Simulation summary

the reaction cyclo[C(CH3)(O)CHCHCHCH]* → (MeCp)* + O* on Rh(100) by harmonic transition-state theory on rev-vdW-DF2 (remark: this method missed its lab check on barriers) => log10 k_fwd (s⁻¹) at 200 °C 6.8, log10 k_fwd (s⁻¹) at 300 °C 8.0, log10 k_fwd (s⁻¹) at 400 °C 8.8, log10 of the reverse reaction rate per site in s⁻¹ at unit coverages and 300 °C -0.4
reaction Ru(CH2CHCHCH2)(PhEt)* + O* → Ru(CH2CHCHCH)(PhEt)* + OH* on Ru(0001) precovered with 5.0 O per nm², 1.59 nm² cell, PhEt: ethylbenzene by harmonic transition-state theory on r²SCAN+rVV10//rev-vdW-DF2 (remark: the same calculation in rev-vdW-DF2 missed its lab check on clean surfaces' barriers; a pose with a barely broken bond is lower; an adsorbed state may be short-lived; may be too fast, as any rise to the separated fragments isn't counted) => 200 °C forward rate constant per site at unit coverages, log10(k/s⁻¹) -3.1, 300 °C forward rate constant per site at unit coverages, log10(k/s⁻¹) -0.2, 400 °C forward rate constant per site at unit coverages, log10(k/s⁻¹) 1.8
the reaction Si2Cl6* → 2 SiCl3* on Si-terminated CoSi2(111) precovered with 5.4 CH2CHCH2 per nm², 1.12 nm² cell by harmonic transition-state theory on rev-vdW-DF2 (remark: this method missed its lab check on clean surfaces' barriers; the surface itself rearranges; no saddle, and the path may rise further; may be too fast, as any rise to the separated fragments isn't counted) => log10 k_fwd (s⁻¹) at 200 °C -10.6, log10 k_fwd (s⁻¹) at 300 °C -6.2, log10 k_fwd (s⁻¹) at 400 °C -3.1, log10 γ (reaction probability per gas-phase collision with the surface, no blocking by the layer, 300 °C) -18.5
SiHCl3* → SiCl3* + H* on Ni/Si-terminated NiSi(111) with 1.9 acac per nm², 1.54 nm² cell, acac: acetylacetonate by harmonic transition-state theory on RPBE//rev-vdW-DF2 (remark: may be too fast, as any rise to the separated fragments isn't counted; the reactant is unbound in this method, so this means little) => log10 k_fwd (s⁻¹) at 200 °C 2.4, log10 k_fwd (s⁻¹) at 300 °C 4.0, log10 k_fwd (s⁻¹) at 400 °C 5.2
the reaction Cu(hfac)(vtms)* + H* → Cu(vtms)* + Hhfac* on Al/Cu-terminated θ-CuAl2(101), Hhfac: hexafluoroacetylacetone (enol), hfac: hexafluoroacetylacetonate, vtms: vinyltrimethylsilane, SiC5H12 by harmonic transition-state theory on optB88-vdW//rev-vdW-DF2 (remark: the same calculation in rev-vdW-DF2 missed its lab check on barriers; only an estimate, as no saddle converged) => 200 °C forward rate constant per site at unit coverages, log10(k/s⁻¹) 4.9, 300 °C forward rate constant per site at unit coverages, log10(k/s⁻¹) 6.4, 400 °C forward rate constant per site at unit coverages, log10(k/s⁻¹) 7.5, log10 of the reverse reaction rate per site in s⁻¹ at unit coverages and 300 °C 7.1
elementary step CH2CCHC* → CH2C* + CHC* on Ir(111) at an C precoverage of 3.9 nm⁻², simulation cell of 1.03 nm² in the surface plane by harmonic transition-state theory on r²SCAN+rVV10//rev-vdW-DF2 (remark: the same calculation in rev-vdW-DF2 missed its lab check on clean surfaces' barriers; the layer rearranges into a higher form than its reference, and a lower one may exist; the search may have missed a lower arrangement of the layer) => log10 k_fwd (s⁻¹) at 200 °C -3.4, log10 k_fwd (s⁻¹) at 300 °C -0.3, log10 k_fwd (s⁻¹) at 400 °C 1.8, log10 of the reverse reaction rate per site in s⁻¹ at unit coverages and 300 °C 3.1
ligand dissociation step Ni(cyclo[C(CHCH3)CHCHCHCH])(ad) → cyclo[C(CHCH3)CHCHCHCH](ad) + Ni(ad) on the Al-terminated (100) facet of NiAl by harmonic transition-state theory on RPBE//rev-vdW-DF2 (remark: the saddle is mainly another motion than the bond's breaking) => log10 k_fwd (s⁻¹) at 200 °C 6.9, log10 k_fwd (s⁻¹) at 300 °C 7.9, log10 k_fwd (s⁻¹) at 400 °C 8.7, log10 of the reverse reaction rate per site in s⁻¹ at unit coverages and 300 °C 6.2
formation of Al(CH3)2* and H* from AlH(CH3)2* on the Al/Co-terminated CoAl(110) slab with CH3 preadsorbed at a surface density of 6.6 nm⁻², simulation cell of 0.91 nm² in the surface plane by harmonic transition-state theory on rev-vdW-DF2 (remark: this method missed its lab check on clean surfaces' barriers; the layer rearranges into a higher form than its reference, and a lower one may exist) => log10 k_fwd (s⁻¹) at 200 °C 11.1, log10 k_fwd (s⁻¹) at 300 °C 11.3, log10 k_fwd (s⁻¹) at 400 °C 11.5
(CH3)3CN ligand dissociation Mo((CH3)3CN)2Cl2* → Mo((CH3)3CN)Cl2* + (CH3)3CN* on molybdenum(110) at an H precoverage of 11.4 nm⁻², simulation cell of 1.75 nm² in the surface plane by harmonic transition-state theory on optB88-vdW//rev-vdW-DF2 (remark: the same calculation in rev-vdW-DF2 missed its lab check on clean surfaces' barriers; may be too fast, as any rise to the separated fragments isn't counted) => log10 k_fwd (s⁻¹) at 200 °C 5.2, log10 k_fwd (s⁻¹) at 300 °C 6.3, log10 k_fwd (s⁻¹) at 400 °C 7.1, log10 γ (reaction probability per gas-phase collision with the surface, no blocking by the layer, 300 °C) 0.0
the reaction Sc(N(CH3)2)* → Sc* + N(CH3)2* on Sc/Si-terminated ScSi(010) (axes c < a < b) by harmonic transition-state theory on optB88-vdW//rev-vdW-DF2 (remark: the same calculation in rev-vdW-DF2 missed its lab check on barriers; only an estimate, as no saddle converged) => log10 k_fwd (s⁻¹) at 200 °C 1.5, log10 k_fwd (s⁻¹) at 300 °C 3.4, log10 k_fwd (s⁻¹) at 400 °C 4.7, log10 of the reverse reaction rate per site in s⁻¹ at unit coverages and 300 °C 10.8
reaction Zr(Cp)* → Zr(cyclo[CCHCHCHCH])* + H* on Al-terminated D023-ZrAl3(110) by harmonic transition-state theory on optB88-vdW//rev-vdW-DF2 (remark: the same calculation in rev-vdW-DF2 missed its lab check on barriers) => log10 k_fwd (s⁻¹) at 200 °C -5.4, log10 k_fwd (s⁻¹) at 300 °C -2.3, log10 k_fwd (s⁻¹) at 400 °C -0.1, log10 of the reverse reaction rate per site in s⁻¹ at unit coverages and 300 °C 2.4
SiF4(ads) → SiF3(ads) + F(ads) on Mo3Si(110) (Si termination, Si precoverage 14.8 nm⁻²), simulation cell of 1.35 nm² in the surface plane by harmonic transition-state theory on RPBE//rev-vdW-DF2 (remark: the layer has a lower arrangement that the search missed; the reactant is unbound in this method, so this means little) => log10 k_fwd (s⁻¹) at 200 °C -3.6, log10 k_fwd (s⁻¹) at 300 °C -1.0, log10 k_fwd (s⁻¹) at 400 °C 0.9
the reaction SiHBr3* → SiBr3* + H* on Si-terminated Mo5Si3(110) by harmonic transition-state theory on optB88-vdW//rev-vdW-DF2 (remark: the same calculation in rev-vdW-DF2 missed its lab check on barriers; the saddle is mainly another motion than the bond's breaking) => log10 k_fwd (s⁻¹) at 200 °C 11.5, log10 k_fwd (s⁻¹) at 300 °C 11.7, log10 k_fwd (s⁻¹) at 400 °C 11.8, log10 of the reverse reaction rate per site in s⁻¹ at unit coverages and 300 °C 1.2, common logarithm of the reaction probability per molecule striking the surface from the gas at 300 °C -0.2
dissociation of adsorbed SiClCH3 into adsorbed CH3 and SiCl on the (110) surface of tetragonal MoSi2, Mo/Si-terminated by harmonic transition-state theory on r²SCAN+rVV10//rev-vdW-DF2 (remark: the same calculation in rev-vdW-DF2 missed its lab check on barriers) => log10 k_fwd (s⁻¹) at 200 °C 1.7, log10 k_fwd (s⁻¹) at 300 °C 3.6, log10 k_fwd (s⁻¹) at 400 °C 4.9, log10 of the reverse reaction rate per site in s⁻¹ at unit coverages and 300 °C 8.8
the reaction AlH(CH3)2* → Al(CH3)2* + H* on Al-terminated RuAl(100) precovered with 1.9 dmbd per nm², 1.61 nm² cell, dmbd: 2,3-dimethylbutadiene by harmonic transition-state theory on rev-vdW-DF2 (remark: this method missed its lab check on clean surfaces' barriers) => log10 k_fwd (s⁻¹) at 200 °C 0.5, log10 k_fwd (s⁻¹) at 300 °C 2.8, log10 k_fwd (s⁻¹) at 400 °C 4.4, log10 γ (reaction probability per gas-phase collision with the surface, no blocking by the layer, 300 °C) -1.2
reaction Hacac* → acac* + H* on Al-terminated Ni2Al3(10-11), Hacac: acetylacetone (enol), acac: acetylacetonate by harmonic transition-state theory on r²SCAN+rVV10//rev-vdW-DF2 (remark: the same calculation in rev-vdW-DF2 missed its lab check on barriers) => log10 k_fwd (s⁻¹) at 200 °C 2.2, log10 k_fwd (s⁻¹) at 300 °C 4.2, log10 k_fwd (s⁻¹) at 400 °C 5.6, log10 of the reverse reaction rate per site in s⁻¹ at unit coverages and 300 °C -4.7, common logarithm of the reaction probability per molecule striking the surface from the gas at 300 °C 0.0
the reaction AlH2(N(CH3)2)* → AlH2* + N(CH3)2* on Al/Cu-terminated η2-CuAl(001) (axes b < c < a) by harmonic transition-state theory on optB88-vdW//rev-vdW-DF2 (remark: the same calculation in rev-vdW-DF2 missed its lab check on barriers) => log10 k_fwd (s⁻¹) at 200 °C 2.1, log10 k_fwd (s⁻¹) at 300 °C 4.0, log10 k_fwd (s⁻¹) at 400 °C 5.4, log10 of the reverse reaction rate per site in s⁻¹ at unit coverages and 300 °C 7.5, common logarithm of the reaction probability per molecule striking the surface from the gas at 300 °C 0.0
elementary reaction SiH4* → SiH3* + H* on Si-terminated WSi2(112) (tetragonal phase) at a preadsorbed Si coverage of 7.2 nm⁻², simulation cell of 1.24 nm² in the surface plane by harmonic transition-state theory on RPBE//rev-vdW-DF2 (remark: the reactant is unbound in this method, so this means little) => log10 k_fwd (s⁻¹) at 200 °C 2.0, log10 k_fwd (s⁻¹) at 300 °C 3.6, log10 k_fwd (s⁻¹) at 400 °C 4.6
SiBrCH3(ads) → SiCH3(ads) + Br(ads) on C54-TiSi2(131) (Si/Ti termination, a < b < c) by harmonic transition-state theory on rev-vdW-DF2 (remark: this method missed its lab check on barriers) => log10 k_fwd (s⁻¹) at 200 °C 11.6, log10 k_fwd (s⁻¹) at 300 °C 11.6, log10 k_fwd (s⁻¹) at 400 °C 11.7, log10 of the reverse reaction rate per site in s⁻¹ at unit coverages and 300 °C 3.1
reaction Rh(CH2CHCH2)(CO)* → Rh(CH2CHCH2)* + CO* on Si-terminated MnP-type RhSi(011) (axes b < a < c) precovered with 6.3 Cl per nm², simulation cell of 1.58 nm² in the surface plane by harmonic transition-state theory on r²SCAN+rVV10//rev-vdW-DF2 (remark: the same calculation in rev-vdW-DF2 missed its lab check on clean surfaces' barriers; the barrier may be far too high, as the path may not begin at the reactant's lowest pose) => log10 k_fwd (s⁻¹) at 200 °C 1.4, log10 k_fwd (s⁻¹) at 300 °C 3.4, log10 k_fwd (s⁻¹) at 400 °C 4.9, log10 of the reverse reaction rate per site in s⁻¹ at unit coverages and 300 °C 1.7